First-principles data

At the r2SCAN+rVV10 level, trigonal MoPb12S2 (space group P-3m1, #164) shows a net spin moment of 0.0 μB per atom.
At the phonons alone in PBEsol, at 300 K level, ε-titanium monoxide shows an electron MFP at 300 K of 21.5 nm.
At the r2SCAN+rVV10 level, monoclinic BaITe (space group P21/c, #14) shows a net spin moment of 0.0 μB per atom.
According to r2SCAN+D4, orthorhombic BrFGe (space group Aem2, #39) has a calculated minimum vertical gap between the valence and conduction bands of 3.66 eV.
According to r²SCAN, tetragonal Os3RuZr4 (space group I4/mmm, #139) has a volume per atom of 17 Å^3/atom.
According to r²SCAN, Cu3Mo2O9 (space group P-1) has a density of 4.66 g/cm3, an energy above the lowest-energy combination of other phases of 4 meV/atom and a cohesive energy of 4.97 eV/atom.
According to r²SCAN, ScTiMoN (space group R3m) has a formation energy from the elements of -0.9 eV/atom.
According to HSE06, tetragonal CALYO (space group I4mm, #107) has a calculated energy band gap of 5.1 eV.
At the a calculation of effective masses (r2SCAN on HSE06's structure, without spin-orbit coupling) level, rhombohedral Ag3As2K3 (space group R-3m, #166) shows a ⟨mh*⟩ of 1.06 m0, an electron density-of-states effective mass of 0.53 m0, a minimum directional electron effective mass of 0.24 m0, a m*e along the heaviest axis of 2.29 m0, a CB to CB+1 separation ΔE at the CBM k-point of 1.00 eV and a hole density-of-states effective mass of 1.76 m0.
According to HSE06+D3, PtSbP (space group P213) has a net spin moment of 0.0 μB per atom.
At the r²SCAN level, Li3Cu2Be (space group P-3m1) shows a net spin moment of 0.0 μB per atom.
At the HSE06 level, orthorhombic Li2Rb2S4Ti (space group C222, #21) shows a calculated minimum vertical gap between the valence and conduction bands of 3.54 eV, a density of 2.57 g/cm3 and an energy above the lowest-energy combination of other phases of -20 meV/atom.
At the r²SCAN level, tetragonal Cu4Lu5Y (space group P4/mmm, #123) shows a density of 9.42 g/cm3, an energy above the lowest-energy combination of other phases of 26 meV/atom, a cohesive energy of 4.33 eV/atom and an electronic density of states at the Fermi level N(EF) of 0.67 per eV per atom.
According to r2SCAN, of the electrons alone, orthorhombic BeF4Mg (space group Cmcm, #63) has a linear birefringence of 0.005 and a refractive index of 1.384.
According to HSE06, rhombohedral As2Na4Sr (space group R-3m, #166) has a calculated minimum vertical gap between the valence and conduction bands of 1.16 eV.
According to r²SCAN, langbeinite-type Mg2O12Rb2W3 has an ε_inf of 2.73, a lowest optical phonon frequency at Γ of -28 1/cm and a frequency of the highest optical mode at the Γ point (LO–TO splitting included) of 998 1/cm.
At the r2SCAN+rVV10 level, triclinic Ag3AuCs4I8 (space group P1, #1) shows a volume per atom of 41 Å^3/atom.
According to r2SCAN+rVV10, PbLaCuS3 (space group Cmcm) has a net spin moment of 0.0 μB per atom.
According to r²SCAN, tetragonal GaPd3 (space group I4/mmm, #139) has a formation energy from the elements of -0.5 eV/atom.
At the r2SCAN, of the electrons alone, at long wavelengths level, orthorhombic lithium indium diselenide (space group Pna21, #33) shows a refractive index of 2.296 and a linear birefringence of 0.046. Measurements on it find a refractive index of 2.253 (single crystal, at 2000 nm, least principal value, as-grown crystal, n_X).
According to r²SCAN, cubic Ac3Po4 (space group I-43d, #220) has a density of 9.35 g/cm3, an energy above the lowest-energy combination of other phases of 10 meV/atom, a cohesive energy of 4.30 eV/atom and an electronic density of states at the Fermi level N(EF) of 1.00 per eV per atom.
At the r2SCAN+D4 level, orthorhombic C4O11Ta2 (space group Cmmm, #65) shows a formation energy from the elements of -1.9 eV/atom.
At the r2SCAN+rVV10 level, ZnHfN2 (space group P63mc) shows an electric field gradient Vzz at the Zn site of -6.27 10²¹ V/m², a ηQ(Zn) of 0.00, a highest zero-field nuclear quadrupole resonance (NQR) frequency of Zn-67 of 5.55 MHz and a ⁶⁷Zn QCC of 18.50 MHz.
According to r²SCAN, tetragonal BaNi2P2 (space group I4/mmm, #139) has a hyperbolic bandwidth of 0.00 eV, a CIELAB chroma C*ab of 6, a L* of 62, an a* of 6, a CIE 1976 colour parameter b* of -1 and a minimum plasma energy over polarizations of 3.11 eV.